Simulation summary

| Crystal | Functional | Remark | Result |
|---|---|---|---|
| reaction Al(CH3CH(CH2)CH3)(N(CH3)2)* → Al(N(CH3)2)* + CH3CH(CH2)CH3* on Al-terminated Al3Ti(110) | harmonic transition-state theory on optB88-vdW//rev-vdW-DF2 | the same calculation in rev-vdW-DF2 missed its lab check on barriers | log10 of the forward rate constant in s⁻¹ (200 °C) 2.9; log10 of the forward rate constant in s⁻¹ (300 °C) 4.5; log10 of the forward rate constant in s⁻¹ (400 °C) 5.7 |
| the reaction Rh(CH3)(PF3)2* → Rh(PF3)2* + CH3* on Rh(111) | harmonic transition-state theory on r²SCAN+rVV10//rev-vdW-DF2 | the same calculation in rev-vdW-DF2 missed its lab check on barriers; DFT didn't follow the whole path; the slab's lower magnetic state isn't used | log10 of the forward rate constant in s⁻¹ (200 °C) 10.5; log10 of the forward rate constant in s⁻¹ (300 °C) 10.8; log10 of the forward rate constant in s⁻¹ (400 °C) 11.0; log10 of the backward rate constant in s⁻¹ (300 °C, per site at unit coverages) 10.4 |